{"compound": "CaNiN", "space_group": "#131", "method": "PBEsol", "elastic constant C33 [GPa]": 145.1, "elastic constant C44 [GPa]": 45.40, "Poisson's ratio (Hill average)": 0.283, "longitudinal speed of sound in a polycrystal [km/s]": 6.725, "transverse speed of sound in a polycrystal [km/s]": 3.698, "elastic Debye temperature [K]": 505.4}
{"compound": "Fe₁₀CoNi", "space_group": "#2", "method": "LDA", "density of states within about 0.4 eV of the Fermi level [states/eV per atom]": 0.890, "spin polarisation near the Fermi level [%]": -19.37, "largest spin moment on one atom [μB]": 2.564}